r²SCAN predicts that the (110) surface of Cu3NbO4 (I-42m) (ending in half a plane of Cu over O) has a tensile surface stress averaged over directions of -1.7 N/m.